Simulation summary

According to DD-PBE0 on HSE06 geometries, a substitutional Na impurity at the Mg site paired with a substitutional Na impurity at the Mg site in MgO (charge -1, spin 1/2, about C2v symmetry, nucleus: Mg with 6 O at 2.09 to 2.11 Å, 3.43 Å from the atom with the most spin, mean of 2 alike) (remark: HSE06, which gave the structure, may spread the hole too far; the isotropic part lacks core polarization) has an A_iso(²⁵Mg) of 0.46 MHz and a ²⁵Mg axial hyperfine parameter b (A∥ = a + 2b) of -0.11 MHz.